Calculated properties

Q: What does r2SCAN+rVV10 give for acetone adsorbed on bare CoSi2(111), ending in a Si-Co-Si trilayer (non-dissociative adsorption, θ = 0.91 nm⁻²) (remark: not checked against measurements; a bond of the surface opens)?
A: The adsorption energy (negative if bound) is -1.25 eV.

Task: estimate the r2SCAN+rVV10 result for Hf(OEt)4 adsorbed on bare β-Mo2N(001) (non-dissociative adsorption, θ = 0.69 nm⁻²) (remark: this method missed its lab check; counts from the monomer, though the vapour can be largely dimers; the surface is metastable, as it has a lower form).
Answer: adsorption energy (negative if bound) -4.58 eV

Q: What does RPBE-D3//r2SCAN+rVV10 give for GeH₄ adsorbed on the fluorinated wurtzite ZnO(101̄0) surface with a surface F density of 11.9 nm⁻² (non-dissociative adsorption, θ = 0.75 nm⁻²) (remark: not checked against measurements; the surface is metastable, as it has a lower form)?
A: The adsorption energy (negative if bound) is -0.29 eV.

Task: estimate the RPBE-D3//r2SCAN+rVV10 result for PH₃ precursor or reactant on an unpassivated α-Al₂O₃(0001) surface (non-dissociative adsorption, θ = 0.73 nm⁻²) (remark: not checked against measurements).
Answer: adsorption energy (negative if bound) -0.86 eV

Task: estimate the RPA@PBEsol//r2SCAN+rVV10 result for AlMe3 adsorbed on amorphous Si3N4 with 4.3 F and 4.3 NH per nm² (non-dissociative adsorption, θ = 0.86 nm⁻²) (remark: not checked against measurements; one small patch, and a learned potential made the glass; counts from the monomer, though the vapour can be largely dimers; the surface is metastable, as it has a lower form).
Answer: adsorption energy (negative if bound) -0.88 eV

Task: estimate the HSE06-D3//r2SCAN+rVV10 result for adsorbed NH₃ on a bare monoclinic WO₃ (001) surface (non-dissociative adsorption, θ = 0.92 nm⁻²).
Answer: adsorption energy (negative if bound) -1.40 eV

Task: estimate the r2SCAN+rVV10 result for atomic Cl adsorbed on AlN(0001), with OH on three in four of the top Al atoms and H₂O on the rest (coverage of 1.00 nm⁻²) (remark: not checked against measurements; the slab has an unscreened polarization field; the surface is metastable, as it has a lower form; a bond of the surface opens).
Answer: adsorption energy (negative if bound) -0.82 eV and adsorption energy (against half a free Cl2 molecule) 0.48 eV

Task: estimate the optB88-vdW//rev-vdW-DF2 result for BH2Cl adsorbed on Rh(211) (remark: the same calculation in rev-vdW-DF2 missed its lab check).
Answer: adsorption energy (negative if bound) -2.32 eV and formation energy (against BH3(g), HCl(g) and H2(g)) -3.28 eV

Q: What does r2SCAN+rVV10//rev-vdW-DF2 give for the CH₃CH(CH₃)CH₂CH(CH₃)CH₃/Ru(101̄5) adsorption system (remark: the same calculation in rev-vdW-DF2 missed its lab check)?
A: The adsorption energy (negative if bound) is -1.46 eV and the formation energy (against CH4(g) and H2(g)) is 2.79 eV.

Q: What does vdW-DF2 give for SnMe4 adsorbed on bare Cu(111) (coverage 1.14 per nm², intact) (remark: the same calculation in r2SCAN+rVV10 missed its lab check)?
A: The adsorption energy (negative if bound) is -0.38 eV.

Q: What does r2SCAN+rVV10 give for NH₃ on rutile GeO₂(110) with a fluorinated surface of 5.6 terminal and 5.6 bridging F per nm² (non-dissociative adsorption, θ = 0.93 nm⁻²) (remark: not checked against measurements; depends on the slab's thickness)?
A: The adsorption energy (negative if bound) is -0.38 eV.

Task: estimate the ωB97M-V//r2SCAN+rVV10 result for Ti(NMe2)4 adsorbed on Si(111), with one CH3 on each top Si atom (non-dissociative adsorption, θ = 0.87 nm⁻²) (remark: not checked against measurements).
Answer: adsorption energy (negative if bound) -0.62 eV

Task: estimate the rev-vdW-DF2//r2SCAN+rVV10 result for AlMe2Cl adsorbed on α-cristobalite SiO2(101) with 4.9 Si-CH3 per nm² (coverage 0.61 per nm², intact) (remark: not checked against measurements; counts from the monomer, though the vapour can be largely dimers).
Answer: adsorption energy (negative if bound) -0.27 eV

Q: What does rev-vdW-DF2 give for SiH3Cl adsorbed on Mo(110) (remark: this method missed its lab check; some starts fell apart, so it may be short-lived)?
A: The adsorption energy (negative if bound) is -2.51 eV and the formation energy (against SiH4(g), HCl(g) and H2(g)) is -3.27 eV.

Task: estimate the RPBE//rev-vdW-DF2 result for SiBr₂I₂ adsorbed on the Si-terminated NbSi₂(101̄2) surface (remark: the same calculation in rev-vdW-DF2 missed its lab check).
Answer: adsorption energy (negative if bound) 0.33 eV and formation energy (against HBr(g), SiH4(g), HI(g) and H2(g)) -2.14 eV

Task: estimate the vdW-DF2 result for N₂ on clean Ti(0001) (non-dissociative adsorption, θ = 0.84 nm⁻²) (remark: the same calculation in r2SCAN+rVV10 missed its lab check).
Answer: adsorption energy (negative if bound) -3.08 eV

Q: What does HSE06-D3//r2SCAN+rVV10 give for Hf(NMe2)4 adsorbed on bare α-MoO3(010) (non-dissociative adsorption, θ = 0.77 nm⁻²) (remark: not checked against measurements; the program warned about an electronic state; the gap nearly closes, so it's sensitive to the cell and method)?
A: The adsorption energy (negative if bound) is -1.42 eV.

Task: estimate the optB88-vdW//rev-vdW-DF2 result for HCl* on Ni/Si-terminated NiSi(111) with Si* preadsorbed at 2.6 nm⁻² (periodic surface cell of 1.16 square nanometres) (remark: the same calculation in rev-vdW-DF2 missed its lab check on clean surfaces).
Answer: adsorption energy (negative if bound) -0.29 eV and change in adsorption energy from the clean surface (positive if weaker) 0.02 eV

Q: What does rev-vdW-DF2//r2SCAN+rVV10 give for SiH2(NEt2)2 adsorbed on Si0.5Ge0.5(100)-(2×1), with one Cl on each dimer atom (non-dissociative adsorption, θ = 0.41 nm⁻²) (remark: not checked against measurements; one random arrangement of the alloy)?
A: The adsorption energy (negative if bound) is -0.47 eV.

Q: What does r2SCAN+rVV10 give for AlEt3 adsorbed on a free monolayer of MoS2, with one top S in 16 missing (coverage 0.72 per nm², intact) (remark: not checked against measurements; counts from the monomer, though the vapour can be largely dimers)?
A: The adsorption energy (negative if bound) is -0.82 eV.

Q: What does r2SCAN+rVV10 give for CF₃COOH adsorbed on the hydroxylated monoclinic HfO₂ (1̄11) surface (2.3 terminal OH/nm² and 2.3 bridging OH/nm²) (non-dissociative adsorption, θ = 0.76 nm⁻²) (remark: not checked against measurements; at best metastable, as a reacted form is lower in r2SCAN+rVV10; a bond of the surface opens)?
A: The adsorption energy (negative if bound) is -1.92 eV.

Task: estimate the rev-vdW-DF2 result for 2,2,6,6-tetramethyl-3,5-heptanedione (enol) adsorbed on bare W(110) (non-dissociative adsorption, θ = 0.67 nm⁻²) (remark: the same calculation in r2SCAN+rVV10 missed its lab check).
Answer: adsorption energy (negative if bound) -2.73 eV

Task: estimate the r2SCAN+rVV10//rev-vdW-DF2 result for SiBr2Cl2 adsorbed on Si-terminated Mo5Si3(110) (remark: the same calculation in rev-vdW-DF2 missed its lab check).
Answer: adsorption energy (negative if bound) -0.50 eV and formation energy (against HCl(g), SiH4(g), HBr(g) and H2(g)) -3.72 eV

Q: What does rev-vdW-DF2//r2SCAN+rVV10 give for trimethylgallium (TMG) on pristine GaAs(110) (non-dissociative adsorption, θ = 0.74 nm⁻²) (remark: the same calculation in r2SCAN+rVV10 missed its lab check; at best metastable, as a reacted form is lower in r2SCAN+rVV10)?
A: The adsorption energy (negative if bound) is -0.76 eV.